DFT results

Q: What does DFT-r2SCAN give for an In atom (bonded to 5 O; to 6 O without the defect; 2.40 Å from the defect) at an O vacancy (charge 0; the missing O was bonded to 2 In and 2 Zn; nearest metals In at 1.7 Å, Zn at 1.8 Å, In at 2.4 Å, Ga at 3.0 Å and Zn at 3.5 Å) in InGaZnO₄ (amorphous) (remark: such values missed their lab check, which had only other elements; a learned potential made the glass; includes a lasting rearrangement of the glass)?
A: The quadrupole coupling constant C_Q of ¹¹⁵In is 191 MHz and the quadrupolar asymmetry parameter ηQ is 0.55.

Q: What does DFT-r2SCAN give for an In atom (bonded to 6 O at 2.12 to 2.36 Å) in amorphous 10:1:1 indium-gallium-zinc oxide (sample 4, generated by quenching, no defect introduced) (remark: such values missed their lab check, which had only other elements; a learned potential made the glass; the sign means little, as η is near 1)?
A: The quadrupole coupling constant C_Q of ¹¹⁵In is -160 MHz and the quadrupolar asymmetry parameter ηQ is 0.95.

Task: estimate the LAK on r2SCAN geometries result for an In atom (with a share of the trapped electrons; neighbours O at 2.14, 2.18, 2.22, 2.23 and 2.40 Å; nearest metal Ga at 3.06 Å; 1.94 Å from the defect) at an O vacancy (charge 0; the missing O was bonded to 2 In, 1 Ga and 1 Zn; nearest metals Ga at 1.5 Å, In at 1.9 Å, Zn at 2.0 Å, In at 2.6 Å and Ga at 3.0 Å) in amorphous 3:1:2 indium-gallium-zinc oxide (remark: such values missed their lab check, which had only other elements; a learned potential made the glass).
Answer: quadrupole coupling constant C_Q of ¹¹⁵In 152 MHz and quadrupolar asymmetry parameter ηQ 0.17

Task: estimate the HSE06 on r2SCAN geometries result for an In atom (bonded to 6 O; 3.76 Å from the defect) at interstitial H (charge -1; as a hydroxyl; nearest metals In at 2.6 Å, In at 2.6 Å, In at 2.8 Å, In at 2.9 Å and In at 3.0 Å) in In₂O₃ (amorphous) (remark: such values missed their lab check, which had only other elements; a learned potential made the glass; it may ionize in a larger cell; metals trap two of the electrons, and in HSE06 such forms are almost never as stable as charge +1; includes a lasting rearrangement of the glass).
Answer: quadrupole coupling constant C_Q of ¹¹⁵In 227 MHz